First-principles data

1. Lu2AsTe in P63/mmc, on the lattice of Sc2AsTe: HSE12 density of states within about 0.2 eV of the Fermi level 0.309 states/eV per atom